First-principles data

Task: estimate the PBEsol+D3(BJ) result for InAl3AsSb3 (Cm).
Answer: calculated min. direct gap 0.334 eV

Q: What does PBEsol give for rhombohedral Pt₂Ti₂GeSi (R3m)?
A: The calculated min. direct gap is 1.197 eV.